compound	system	theory	remark	ground-state partial charge on C from Bader analysis [e]	atoms-in-molecules (AIM) charge on C with the core vacancy present and its charge counted [e]	core-hole-induced increase in the adsorbate's Bader electron count (overestimates CT)	max–min spread in initial-state C 1s chemical shifts among like atoms [eV]
OH-terminated m-HfO2(-111) (terminal OH: 2.3 nm⁻², bridging OH: 2.3 nm⁻²)	C atom (in C8H19HfO3; bonded to O and 3 C; one of 2 alike) of the adsorbed product of the step O-Hf(OtBu)3* + H2O → O-Hf(OH)(OtBu)2* + tBuOH (earlier: Hf(OtBu)4 binds at O-H and loses OtBu as tBuOH), coverage 0.76 per nm²	r2SCAN on r2SCAN+rVV10 geometries	the product may have lower forms	0.59	-0.51	0.14	0.26